DFT results

Cs$_2$Sb$_2$Al$_2$O$_7$(10$\bar{1}$0) slab (P$\bar{3}$m1), 9.9 Å film
functional: r2SCAN
surface energy: 1.11 J m-2

AgAlO2 (P63/mmc), (10-10) surface, 10.0 Å film
functional: PET-MAD-S 1.6 (machine-learned potential)
surface energy: 1.00 J m-2

Ta2WMo8 (C2/m), (001) surface, 6.8 Å film
functional: EAM (force field)
surface energy: 2.64 J m-2

NaCuBrI(11$\bar{2}$0) slab (P3m1), 6.5 Å film
functional: PBEsol
surface energy: 0.07 J m-2

ordered Hg$_{0.5}$Zn$_{0.5}$S(100) slab (Pna2$_1$), 10.2 Å film
functional: HSE06
surface energy: 0.28 J m-2

CsInBr$_3$(110) slab (Fm$\bar{3}$m), 16.1 Å film
functional: LDA
remark: doubtful: it includes the strain energy of another functional's geometry
surface energy: 0.15 J m-2

AlP (P42/mnm), (001) surface, 7.8 Å film
functional: rSCAN
remark: doubtful: it includes the strain energy of another functional's geometry
surface energy: 0.94 J m-2

Ni$_4$Cu$_4$Zn(001) slab (I4/mmm), 5.3 Å film
functional: r2SCAN
surface energy: 2.12 J m-2